According to PBEsol on HSE06 geometries, Cr on B's site in BN [F-43m] (charge +1, spin 1, about Td symmetry, nucleus: Cr with 4 N at 1.77 Å, part of the defect and with the most spin) (remark: not checked against measurements) has an eQV_zz/h at the ⁵³Cr nucleus of 0.00 MHz.